compound  space group  system  functional  remark  result
clean (100) surface of TiN  -  Cl atom (in Cl3Si; bonded to Si) of the adsorbed product of the step SiCl3* → SiCl2* + Cl* (earlier: Si2Cl6 dissociates at its bond to SiCl3; SiCl3 = trichlorosilyl), coverage 0.86 per nm²  RPBE ΔSCF on r2SCAN+rVV10 geometries  its lab check passed, but had no case like this; the program warned about the relaxation's electronic state; the product may have lower forms; a charge-transfer final state, so the main line may lie higher  core-level Cl 2p3/2 binding energy (from the Fermi level, calibrated to one measured line) 199.66 eV
W atom inserted into amorphous W₆₄B₂₀N₁₆  -  relaxed from the largest voids, mean over sites  DFT (r2SCAN)  a learned potential made the glass  Bader charge of W (at rest) 0.70 e; Bader volume of W (at rest) 13.9 Å³; magnetic moment of W (at rest) 0 μB; distance from W to its nearest atom (at rest) 2.03 Å
Rh atom inserted into amorphous Al₂SiO₅  -  charge -1, Fermi level at mid-gap, mean over cells' lowest sites  DFT (r2SCAN)  not checked against measurements; a learned potential made the glass  solution energy (against bulk Rh) 3.51 eV; solution energy (against a free Rh atom) -1.90 eV
amorphous InGaZnO4  -  reaction In-O + HCl → In-Cl + H-O of one molecule with one In-O bond, at one 2.09 Å bond picked for a low transition state and for a low product, with the attacked In bonded to 5 O, and the leaving O to 1 Zn and 2 In at angles of 93° and 132° to the bond, in the product  r2SCAN+rVV10  a learned potential made the glass; other bonds change too; the molecule falls apart with no barrier  distance from the attacked In to the leaving O 3.76 Å; distance from the attacked In to the molecule's Cl 2.57 Å; distance from the molecule's Cl to the transferred H 2.20 Å; distance from the leaving O to the transferred H 0.98 Å
iridium thermal ALD on Ir(100) with [Ir(η⁵-C5H4Me)(η⁴-1,3-C6H8)] as the metal source and HCOOH as the counter-reactant  -  doses: 10 Pa for 2 s then 100 Pa for 10 s, with 5 s purges, chd: 1,3-cyclohexadiene  a mean-field microkinetic model on r2SCAN+rVV10//rev-vdW-DF2 (worse than guessing on published processes)  this model missed its lab check; the precursor already loosens a ligand as it lands; the model has no sink for the precursor's carbon, so any that stays limits growth; no growth of Ir, with solid C favoured; that may be false, as this functional puts deposition too far uphill  net Ir growth per cycle (100 °C) 0.00 atoms/nm²; net Ir growth per cycle (300 °C) 0.00 atoms/nm²; net Ir growth per cycle (400 °C) 0.022 atoms/nm²
SiH₄ at Si-terminated MoSi₂(112) (tetragonal polymorph) precovered by 9.7 CO per nm²  -  1.24 nm² cell  rev-vdW-DF2  this method missed its lab check on clean surfaces; the surface itself rearranges; an adsorbed state may be short-lived; the layer has a lower arrangement that the search missed; may include a further rebuilding of the surface  adsorption energy (negative if bound) -0.36 eV; change in adsorption energy from the clean surface (positive if weaker) -0.14 eV
Al(CH₃CH(CH₂)CH₃)2F* → Al(CH₃CH(CH₂)CH₃)2* + F* step on Al-terminated ZrAl₃(110) in the D0₂₃ (tI16) structure  -  -  harmonic transition-state theory on r2SCAN+rVV10//rev-vdW-DF2  the same calculation in rev-vdW-DF2 missed its lab check on barriers  log10 of the forward rate constant in s⁻¹ (200 °C) 7.8; log10 of the forward rate constant in s⁻¹ (300 °C) 8.7; log10 of the forward rate constant in s⁻¹ (400 °C) 9.4; log10 of the backward rate constant in s⁻¹ (300 °C, per site at unit coverages) 10.2; log10 of the reaction probability per collision from the gas (300 °C) 0.0
an isolated pair of neutral Tc and Re atoms  -  lowest electronic state found, relative to the separate atoms  scalar-relativistic r2SCAN  not checked against measurements; r2SCAN's free Tc atom has a configuration that isn't the lowest in CCSD(T); lacks spin-orbit coupling, which matters here  interaction energy (1.8 Å apart) -1.795 eV; interaction energy (2 Å apart) -2.986 eV
GaAl₃P₄  P-43m, no. 215  Na-on-Al substitution, an ordered alloy  r2SCAN with HSE06 band edges  -  highest stable charge 1 e; lowest stable charge -2 e
CuAu-type InGaAs₂  -  Rh-on-Ga substitution, net spin 1 μB at charge +1 and 2 μB at charge 0  hybrid DFT (HSE06)  the spin is unsure  transition level above valence band (+1/0) 0.24 eV; transition level below conduction band (+1/0) 0.39 eV
bromine-doped 2H-WSe₂ (P63/mmc) at a doping level of 6.7×10²⁰ atoms/cm³ (2.08% Se-site substitution)  -  bulk layered crystal, periodic array of neutral dopants, at the undoped r2SCAN+rVV10 lattice, no spin-orbit coupling  LAK on r2SCAN+rVV10 geometries  the same calculation in HSE06 missed its lab check  optical effective mass (undoped host with as many electrons in rigid bands) 0.568 m_e; unscreened plasma energy (undoped host with as many electrons in rigid bands) 1.28 eV
breakdown of CH₃OH* into CH₃* and OH* on an Ru(10-15) surface carrying a preadsorbed O layer of 8.9 atoms per nm²  -  1.35 nm² cell  optB88-vdW//rev-vdW-DF2  the same calculation in rev-vdW-DF2 missed its lab check on clean surfaces' barriers; the search may have missed a lower arrangement of the layer  activation barrier from the adsorbed reactant 1.73 eV; energy of the transition state relative to the gas-phase reactant 0.56 eV; energy of the transition state less that on the clean surface, both relative to the gas 0.39 eV
reaction OH* → H* + O* on Si-terminated Mo₃Si(110) precovered with 17.7 Si per nm²  -  1.35 nm² cell  rev-vdW-DF2  this method missed its lab check on clean surfaces' barriers; the surface itself rearranges; the layer rearranges into a lower form than its reference; the search may have missed a lower arrangement of the layer; the barrier may be too low, as DFT didn't follow the whole path  reverse activation barrier from the separately adsorbed products 1.63 eV
second intermediate in the aqueous cleavage of the Si-Si bond of SiH(OH)-SiH2 in the ring SiH(OH)(SiH2)5 (a cluster model of amorphous silicon) by OH⁻  -  3 further explicit waters, etchant at 1 mol/L, associative path; at this point: with the bond broken and a new group on the center  B3LYP-D4/C-PCM  -  Si-Si distance (bond to the leaving group) 4.221 Å
hydroxylated α-Al₂O₃(0001) with a bridging OH density of 15.3 nm⁻²  -  band of the symmetric C-H stretch of CH3 bonded to Si (3 modes per cell) at the reacting site before the step O-SiMe3* + AlMe3 → O-AlMe2* + SiMe4 (earlier: SiMe3(NMe2) binds at O-H and loses NMe2 as HNMe2), 1.4 nm² cell  rev-vdW-DF2  not checked against measurements  infrared intensity (per cell, field normal to the surface) 2.0 km/mol
a-Ni₃Si  -  melt-quenched, begun with parallel moments, atoms at rest, two spin channels in parallel  r2SCAN + Kubo-Greenwood on PBEsol geometries  the same calculation in PBEsol missed its lab check on glasses; spin mixing could raise it; one sample is partly crystalline; this functional tends to overestimate metals' moments; a learned potential made the glass  residual resistivity 92.7 μΩ cm